DFT results

A C atom (in a molecule with no bond to the surface; bonded to 3 H and N; one of 8 alike) of intact adsorbed Mo(NMe2)4 on amorphous SiO2 surface at a coverage of 4.1 OH per nm² (surface concentration Γ = 0.69 nm⁻²) was studied in HSE06 ΔSCF on r2SCAN+rVV10 geometries (remark: not checked against measurements; one small patch, and a learned potential made the glass; the surface is metastable, as it has a lower form; at best metastable, as a reacted form is lower), where its core-level C 1s binding-energy shift (relative to C bonded to 3 H and N in gaseous Mo(NMe2)4) equals 0.30 eV.